Crystal	Symmetry	Theory	ρ_calc [g/cm^3]	Decomposition energy ΔEd (compound minus competing phases) [meV/atom]	Cohesive energy per atom [eV atom⁻¹]	DOS(EF) [per eV per atom]
BaAuP	P63/mmc	r2SCAN+rVV10	7.98	-76	4.23	0.08